{"formula": "cyclo[C(CHCH2)CHCHCHCHCH]_ad + O_ad → cyclo[C(CHCH)CHCHCHCHCH]_ad + OH_ad on the (111) surface of Mo", "xc": "optB88-vdW//rev-vdW-DF2", "remark": "the same calculation in rev-vdW-DF2 missed its lab check", "barrier height from the separately adsorbed reactants [eV]": 1.10}
{"formula": "surface reaction Mo(NH2)Cl(ads) + H(ads) → Mo(NH2)(ads) + HCl(ads) on Mo/N-terminated β-Mo2N(001)", "xc": "r2SCAN+rVV10//rev-vdW-DF2", "remark": "the same calculation in rev-vdW-DF2 missed its lab check; the program warned about an electronic state; the saddle is only one stage's, and another may be higher; DFT didn't follow the whole path", "barrier height from the separately adsorbed reactants [eV]": 3.22}